Hf8Al3Pb [P422] by HSE06 → computed E_g 0.00 eV
hexagonal yttrium(III) oxide [P-3m1], +1.8% shear strain between [0001] and [11-20] by HSE06 → computed E_g 5.74 eV [measured: unstrained Y2O3 (cubic, Ia-3): band gap 5.6 eV]